Crystal, Functional, Minimum bond length from adsorbed-species carbon to surface rhodium [Å], Minimum bond length from adsorbed-species hydrogen to surface rhodium [Å], Carbon–hydrogen bond length in the adsorbate [Å], Length of the longest C-C bond within the adsorbed species [Å]
c-CH2CH2CH2CH2CH2CH2CH2CH/Rh(100), rev-vdW-DF2, 2.09, 1.91, 1.15, 1.55